When the reaction O-H* + RuO4 → O-RuO3(OH)* on amorphous SiO2 with 4.1 OH per nm² (1.45 nm² cell) is calculated with r²SCAN+rVV10 (remark: one patch of a glass that a learned potential made; the slab has a lower form), the length of the new H-O bond in the product is 0.97 Å and the length of the new Ru-O bond in the product is 2.06 Å.